When Ag₄Mg₂Sr (space group I4/mmm, tetragonal) is calculated with r2SCAN, the a-axis length is 7.235 Å, the unit cell dimension c is 5.692 Å, the ρ_calc is 6.328 g/cm^3 and the average nearest-neighbour interatomic distance is 2.859 Å.